initially clean Si(100)-p(2×2) (asymmetric dimers) with 6.8 F/nm² added, recoil ejection of F from the surface, T = 0 K, cell area A = 1.18 nm², outward recoil ⊥ surface, outermost F bound to 1 surface Si by r²SCAN → F–Si bond length to the surface before the recoil 1.61 Å, net Bader charge of the kicked fluorine atom prior to recoil -0.84 e